Calculated properties

Task: estimate the LC-ωPBE-D3(BJ)/SMD//B3LYP-D4 with no outer waters result for the complexation reaction [Pb(HO2)(H2O2)(OH)] + HO2⁻ → [Pb(HO2)3]⁻ + H2O in water (ligand, in any protonation state: peroxide) (remark: the same calculation in ωB97M-V/SMD missed its lab check; the method's mean absolute error on like measurements is 8.8 log units).
Answer: binding constant expressed as log10 K at 25 °C 9.8

Task: estimate the r2SCAN ΔSCF result for a Ga atom (neighbours O at 1.83, 1.85, 1.86 and 1.90 Å; nearest metal Ga at 2.97 Å) in a-In–Ga–Zn–O with cation ratio In:Ga:Zn = 2:3:1 (quenched structure 1, no defects) (remark: not checked against measurements; a learned potential made the glass).
Answer: Ga 2p core-level binding energy shift relative to the Ga average in the defect-free film 0.26 eV

Task: estimate the optB88-vdW//r2SCAN+rVV10 result for a full inhibitor layer of imidazole (bound by imidazole → C3H3N2* + H*, opening a bond of the surface) on amorphous Si3N4, surface groups: 4.3 NH2/nm² + 4.3 NH/nm² (1.16 nm² surface unit cell, packing density 1.7 molecules/nm²) (remark: r2SCAN+rVV10 missed its lab check on layers' densities and losses; one more molecule would fit; one patch of a glass that a learned potential made; sensitive to the site; the slab has a lower form; this layer may not form).
Answer: mean reaction energy per molecule -1.32 eV and reaction energy for re-adsorption of the most weakly bound molecule -1.32 eV

Task: estimate the PBEsol ΔSCF on r2SCAN geometries result for Sb on Sn's site in rutile SnO2 in P42/mnm (charge +1, atom: O with 1 Sb at 2.00 Å and 2 Sn at 2.11 Å, 2.0 Å from the defect) (remark: such values missed their lab check).
Answer: O 1s XPS chemical shift relative to the defect-free host 0.71 eV

Task: estimate the HSE06 on r2SCAN geometries result for an O atom (bonded to 2 In and 2 Zn; 3.66 Å from the defect) at interstitial H (charge -1; as H on metal; nearest metals Zn at 1.7 Å, In at 1.9 Å, In at 3.0 Å, In at 3.3 Å and Ga at 3.4 Å) in a-In–Ga–Zn–O with cation ratio In:Ga:Zn = 3:1:1 (remark: such values missed their lab check; a learned potential made the glass; usually not the lowest form at this charge).
Answer: C_Q (e²qQ/h) of ¹⁷O -3.22 MHz

Q: What does r²SCAN give for Mo interstitial in a-Al2O3 (q = 0, average of the lowest-energy sites of the cells) (remark: this method missed its lab check; a learned potential made the glass)?
A: The separation of the molybdenum atom from its closest neighbor is 2.08 angstrom.

Task: estimate the r2SCAN+rVV10 result for the reaction Si-CH3 + NH3 → Si-NH2 + CH4 of one molecule with one Si-CH3 bond in methyl-terminated OSG (SiCOH) with Me/Si ≈ 0.33 (Si30C10O55H30 cell) (initial state with the molecule next to the bond, one site chosen for a low-lying TS, bond length 1.84 Å, attacked Si neighbors: 3 O + 1 C, leaving C neighbors: 3 H + 1 Si, angles to the bond: 107°, 113°, 114°) (remark: the glass is a bond-switching model).
Answer: net Bader charge of the silicon atom under attack 3.15 e, net atomic charge of the leaving C from Bader analysis -0.80 e, Bader effective charge of the N atom originating from the molecule -1.21 e and AIM charge on the hydrogen atom being transferred 0.41 e

Task: estimate the one-shot HSE06 on r2SCAN+rVV10 orbitals and geometries result for an isolated slab of 6 cation layers cleaved from bulk rutile TiO2 (P42/mnm) along the (100) plane (2×2 in-plane cell, uptake of 1 H2O per face per 54 Å²) (remark: not checked against measurements; sensitive to the arrangement of H; one-shot gaps come out too wide in this compound; the k-mesh can miss a band edge).
Answer: χ (bulk CBM, two-surface average) 4.26 eV